lead hafnium titanium oxide Pb2HfTiO6 (Amm2) | PBEsol+U | hole effective mass (harmonic mean over directions): 0.519 m0
SnGe3Si2N8 (Imm2), -1% biaxial strain in the (001) plane | DFT-PBEsol | hole effective mass (harmonic mean over directions): 0.896 m0 | energy relative to the unstrained structure: 2.651 meV atom⁻¹ | average in-plane stress (tensile positive): -3.903 GPa
SnSiGe2O8 (P-1), +0.5% biaxial strain in the (001) plane | DFT-PBEsol | hole effective mass (harmonic mean over directions): 1.442 m0 | energy relative to the unstrained structure: 0.558 meV atom⁻¹ | average in-plane stress (tensile positive): 1.807 GPa
Mg2ZrTiO6 (P4/mmm) | DFT-PBEsol (remark: doubtful) | hole effective mass (harmonic mean over directions): 1.624 m0
zinc difluoride (ZnF2) (P3121) | DFT-PBEsol | hole effective mass (harmonic mean over directions): 2.842 m0
CSi5N8 (I-4) | DFT-PBEsol (remark: doubtful) | hole effective mass (harmonic mean over directions): 1.415 m0
cubic spinel zinc indate, under uniaxial strain of +1% in the [110] direction | DFT-PBEsol (remark: doubtful) | hole effective mass (harmonic mean over directions): 1.579 m0
Al2CS (P3m1), -0.8% biaxial strain in the (11-20) plane | PBEsol+D3 | hole effective mass (harmonic mean over directions): 0.527 m0 | energy relative to the unstrained structure: 1.375 meV atom⁻¹ | average in-plane stress (tensile positive): -1.833 GPa
2H-SiC (P63mc) | DFT-PBEsol | hole effective mass (harmonic mean over directions): 0.720 m0 [measured: SiC (phase not stated): hole mass 1 m_e]
titanium tungsten oxide TiWO5 (Pmc21) | PBE+U (remark: doubtful) | hole effective mass (harmonic mean over directions): 3.555 m0
GaAl3N4 (Cm), -0.5% biaxial strain in the (001) plane | DFT-PBE | hole effective mass (harmonic mean over directions): 0.690 m0
indium gallium sulfide InGaS2, freestanding sheet, +1% in-plane biaxial strain | DFT-PBEsol (remark: doubtful) | hole effective mass (harmonic mean over directions): 3.708 m0
In2GaAlAs3P (Cm), +1.2% biaxial strain in the (001) plane | DFT-PBEsol | hole effective mass (harmonic mean over directions): 0.091 m0 | energy relative to the unstrained structure: 2.446 meV atom⁻¹ | average in-plane stress (tensile positive): 1.311 GPa
CdZn3Se2Te2 (Pm) | DFT-PBEsol (remark: doubtful) | hole effective mass (harmonic mean over directions): 0.461 m0
tin platinum sulfide SnPtS4 (C2/m), (001) plane strained biaxially by +3%, remaining dimensions unchanged | optB88-vdW (remark: doubtful) | hole effective mass (harmonic mean over directions): 0.655 m0
barium strontium zirconium oxide BaSrZr2O6 (Fm-3m), ε_biax = -2.4% in the (001) plane | DFT-PBEsol (remark: doubtful) | hole effective mass (harmonic mean over directions): 1.179 m0